DFT results

Crystal & Case & Method & Remark & Result \\
\hline
2×1-reconstructed Si(100) with both atoms of each dimer terminated by one H apiece & reaction Si-H* + EtOH → Si-OEt* + H2 (EtOH = ethanol), supercell area of 1.18 nm² & r²SCAN+rVV10 & - & H-H separation at the saddle point (bond formed in the reaction) 1.16 Å; O–Si separation at the saddle point for the bond that forms 1.86 Å; dTS(Si–H) of the bond cleaved in the reaction 1.79 Å; dTS(O–H) of the bond cleaved in the reaction 1.12 Å; lower bound on the magnitude of the imaginary vibrational frequency at the transition state 1093 cm^-1 \\
otherwise H-terminated GaN(0001) & reaction CH3* + H* → CH2* + H2(g) (elimination from an adsorbed fragment; the group's H leaves with the other site's H) at two neighbouring top atoms (Ga-CH3 and Ga-H), 75% H coverage of the top-layer atoms, lateral cell area 1.05 nm² & r²SCAN+rVV10 & - & transition-state interatomic distance of the H–H bond made in the reaction 0.91 Å; d(C–H) at the TS (bond cleaved) 1.58 Å; d(Ga–H) at the TS (bond cleaved) 1.74 Å; lower bound on the imaginary vibrational wavenumber of the transition state 755 cm^-1 \\
a-SiO2 with an OH site density of 4.1 sites/nm² & reaction O-H* + SiH(NMe2)3 → O-Si(NMe2)3* + H2 (SiH(NMe2)3 = tris(dimethylamino)silane), supercell area of 1.45 nm² & r²SCAN+rVV10 & one patch of a glass that a learned potential made; the slab has a lower form & H-H separation at the saddle point (bond formed in the reaction) 0.77 Å; Si–O separation at the saddle point for the bond that forms 3.69 Å; H–O separation at the saddle point for the bond that forms 1.40 Å; shorter of the two scissile oxygen–hydrogen bond distances at the transition state 1.05 Å; longer of the two scissile O–H bond lengths in the TS geometry 2.00 Å; dTS(Si–H) of the bond cleaved in the reaction 2.19 Å \\
(2×1)-reconstructed Si0.5Ge0.5(100) with each dimer atom capped by one H & reaction Ge-H* + PH3 → Ge-PH2* + H2, supercell area of 1.22 nm² & r²SCAN+rVV10 & one random arrangement of the alloy & H-H separation at the saddle point (bond formed in the reaction) 0.95 Å; P–Ge separation at the saddle point for the bond that forms 2.78 Å; dTS(Ge–H) of the bond cleaved in the reaction 1.90 Å; dTS(P–H) of the bond cleaved in the reaction 1.72 Å; lower bound on the magnitude of the imaginary vibrational frequency at the transition state 1017 cm^-1 \\
otherwise adsorbate-free Si0.25Ge0.75(001) 2×1 surface, epitaxially strained to Si (−3.0%) & reaction H* + H* → H2(g) (recombinative desorption) at the two atoms of one dimer (Si-H and Si-H), surface supercell of 2.36 nm² & r²SCAN+rVV10 & one random arrangement of the alloy & transition-state interatomic distance of the H–H bond made in the reaction 1.01 Å; TS bond length of the shorter of the two Si–H bonds that are cleaved 1.65 Å; R(Si-H) in the transition-state geometry, longer of the two bonds broken 2.02 Å; lower bound on the imaginary vibrational wavenumber of the transition state 946 cm^-1 \\
otherwise clean silicon(001)-2×1 with one phosphorus atom bonded to the first atom as its dimer partner & reaction H* + H* → H2(g) (recombinative desorption) at neighbouring atoms of two dimers in one row (Si-H and Si-H), surface supercell of 2.36 nm² & r²SCAN+rVV10 & a bare dimer is flat rather than buckled in some state & transition-state interatomic distance of the H–H bond made in the reaction 0.80 Å; TS bond length of the shorter of the two Si–H bonds that are cleaved 2.25 Å; R(Si-H) in the transition-state geometry, longer of the two bonds broken 2.28 Å; lower bound on the imaginary vibrational wavenumber of the transition state 172 cm^-1 \\